{"compound": "B in-diffusion at Si-terminated TaSi2(10-12)", "system": "1.0 B atoms/nm², from its most stable site on the surface to that up to 2.15 Å deep", "method": "BEEF-vdW on rescaled rev-vdW-DF2 geometries", "remark": "not checked against measurements", "zero-point-exclusive overall barrier height [eV]": 1.31}
{"compound": "migration of the B atom deeper into tetragonal MoSi2 at its Si-terminated (112) surface", "system": "1.2 B atoms/nm², from its most stable site on the surface to that up to 2.15 Å deep", "method": "r2SCAN+rVV10 on rescaled rev-vdW-DF2 geometries", "remark": "not checked against measurements", "zero-point-exclusive overall barrier height [eV]": 0.36}
{"compound": "outward diffusive transport of hydrogen at the aluminum termination of θ-CuAl2(001)", "system": "the most weakly bound atom of an adsorbed layer of 9.6 H atoms/nm² (7 per cell), with the others left on the surface, from its most stable site up to 2.15 Å deep to that on the surface", "method": "rev-vdW-DF2", "remark": "not checked against measurements; the saddle leads to a state with another adatom moved", "zero-point-exclusive overall barrier height [eV]": 0.42, "ΔE_ZPE (transition state minus initial state) [eV]": -0.09, "pre-exponential factor at 300 °C [s⁻¹]": 1.1e+13}
{"compound": "bixbyite In2O3(111) with a bridging hydroxyl coverage of 3.4 OH/nm²", "system": "reaction O-H* + In(acac)3 → O-In(acac)2* + Hacac (first ligand exchange), 1.78 nm² cell", "method": "ωB97M-V//r2SCAN+rVV10", "remark": "r2SCAN+rVV10 missed its lab check on barriers", "overall reaction barrier, maximum energy rise from any state to a subsequent state, including product desorption [eV]": 1.72}